The reaction Ru(tmm)(CO)3 → Ru(tmm)(CO)2* + CO (Ru(tmm)(CO)3 = tricarbonyl(trimethylenemethane)ruthenium) on methylated a-SiO2 representing SiOCH, with surface densities of 2.8 nm⁻² for Si-CH3 and 1.4 nm⁻² for OH (1.45 nm² surface unit cell) was studied in optB88-vdW//r²SCAN+rVV10 (remark: r2SCAN+rVV10 missed its lab check on barriers; one patch of a glass that a learned potential made; the slab may have a lower form), where its transition-state energy relative to the adsorbed state equals 1.73 eV and its E_TS − E(separated reactants) equals 0.95 eV.
Within LAK on r²SCAN geometries, an O atom (bonded to 1 In, 1 Ga and 1 Zn; 3.22 Å from the defect) at an O vacancy (charge 0; the missing O was bonded to 3 Ga; nearest metals Ga at 1.6 Å, Ga at 1.7 Å, Ga at 2.4 Å, Ga at 2.8 Å and Ga at 3.2 Å) in amorphous In-Ga-Zn oxide (In:Ga:Zn = 1:4:1) (remark: such values missed their lab check; a learned potential made the glass) is found to have a C_Q(¹⁷O) of 4.94 MHz.
The point defect Br_Nb in columbium (Nb) (No. 229) was studied in LAK + defect scattering theory, where its residual resistivity increase per at.% of defects, dilute limit equals 6.79 μΩ cm per at.%.
Within ωB97M-V//ωB97X-D3(BJ), gaseous BO⁺ (cation of: boron monoxide) is found to have a spin multiplicity of the ground state of 1.